{"formula": "CaHfSb", "sg": "P4/nmm, tetragonal", "xc": "OFR2", "calculated band gap [eV]": 0.00}